bare monoclinic-phase HfO2 (001) substrate, O atom (bonded to O, and to 2 Hf of the surface) of intact adsorbed O3, coverage 0.95 per nm² | HSE06 ΔSCF on r2SCAN+rVV10 geometries (remark: its lab check passed, but had no case like this; the surface is metastable, as it has a lower form; at best metastable, as a reacted form is lower; a bond of the surface opens; less sure, as electrons probably drifted into a level that the hole pulls down) | EB(O 1s) (adsorbate-free surface E_vac = 0, calibrated to one experimental line): 537.63 eV | O 1s chemical shift referenced to the substrate's own O 1s line: 1.58 eV